First-principles data

[DD-RSH-CAM] ordered Hf0.5Zr0.5O2 (space group P-1), Re incorporated on the Zr sublattice, alloy with ordered site occupancies: closest rhenium–oxygen distance, charge state +3 = 1.79 Å, Re displacement from the ideal lattice site, charge state +3 = 0.05 Å, closest rhenium–oxygen distance, charge state +2 = 1.84 Å, Re displacement from the ideal lattice site, charge state +2 = 0.05 Å, closest rhenium–oxygen distance, charge state +1 = 1.94 Å, Re displacement from the ideal lattice site, charge state +1 = 0.05 Å